crystal & space group & system & method & remark & result \\
\hline
Nb5TaSb2 & P-4m2, #115 & (101) surface, 2 Sb termination above TaNb & r2SCAN & - & work function φ 4.43 eV \\
Sr2Cr0.25Al0.75TaO6 & Fm-3m, #225 & substitutionally disordered alloy & r²SCAN+U & - & formation energy from the elements -3.40 eV per atom \\
BiBO3 & P2_1/c, #14 & beryllium incorporated on the boron sublattice (Be_{B}) & r²SCAN with HSE06 band edges & further charges may be stable & (0/−) acceptor level above the valence band 0.39 eV; (0/−) acceptor level below the conduction band 4.04 eV \\
Pd5Zr & Cmmm, #65 & (110) surface, Pd termination above Pd, Pd and Zr & r2SCAN & - & work function φ 4.64 eV \\
AlTi8C4 & I4/m, #87 & dilute Cu impurity & r2SCAN & it replaces Al & solution energy E_sol at solute saturation 0.69 eV; volume change ΔV -2.5 Å³ per solute atom \\
C10H4O4Pb & P-1 & (101) surface, ending in PbO over PbH8C19O5, from the bulk band edges & r²SCAN+rVV10 & - & ionization potential (IP) 6.34 eV \\
BN & - & hydrogen hopping between interstitial positions, hexagonal, charge state -1 & RPA+ on r²SCAN's orbitals & this method missed its lab check & migration energy barrier Em within the (0 0 1) plane 0.44 eV \\
In6PtGe2O9 & Fm-3m, #225 & oxygen vacancy (V_{O}), site 4b at 0.5 0.5 0.5 & r²SCAN with HSE06 band edges & further charges may be stable & unpaired electron count at charge +2 0.00; unpaired electron count at charge +1 1; unpaired electron count at charge 0 0.00 \\
ZrZnBi2O6 & R3, #146 & bismuth vacancy (V_{Bi}), site 3a at 0 0 0, in the growth that favours it most & r²SCAN with HSE06 band edges & - & E_f(q = +2, EF = E_VBM) 2.39 eV; E_f(q = -3, EF = E_VBM) 6.84 eV \\
Sr0.5Ca0.5WO4 & I4_1/a, #88 & substitutionally disordered alloy & HSE06 & - & calculated E_gap with SO coupling 5.83 eV; calculated bandgap bowing coefficient b 0.03 eV \\
Ba2CuB2O6 & C2/m, #12 & (31-1) surface, O termination above B, from the bulk band edges & r2SCAN & - & ionization potential (IP) 5.16 eV \\
wolframite-type WMgO4 & - & (011) surface, O termination above Mg, from the bulk band edges & HSE06 & - & CBM depth below vacuum 2.52 eV \\